rev-vdW-DF2 predicts that the band of the O-H stretch of OH bonded to Si (2 modes per cell) at the reacting site before the step O-H* + HfCl4 → O-HfCl3* + HCl on α-cristobalite SiO2(101) with 2.4 OSiMe3 and 2.4 OH per nm² (1.6 nm² cell) (remark: not checked against measurements; one of several forms of this termination) has an IR intensity per cell with the field normal to the surface of 11 km/mol.